DFT results

* reaction Ru(cymene)(tmm)* → Ru(cyclo[C(C(CH3)2)CHCHC(CH3)CHCH])(tmm)* + H* on Ru(0001) precovered with 10.1 H per nm², 1.59 nm² cell, cymene: p-cymene, tmm: trimethylenemethane: rev-vdW-DF2 (remark: this method missed its lab check on clean surfaces' barriers; the search may have missed a lower arrangement of the layer; any barrier to entering the layer is left out) energy of the transition state relative to the gas-phase reactant -1.16 eV
* reaction HI* → H* + I* on Rh(111) precovered with 2.5 Me-amd per nm², 1.57 nm² cell, Me-amd: N,N'-dimethylacetamidinate: rev-vdW-DF2 (remark: this method missed its lab check on clean surfaces' barriers; any barrier to entering the layer is left out; the saddle is mainly another motion than the bond's breaking) energy of the transition state relative to the gas-phase reactant -0.74 eV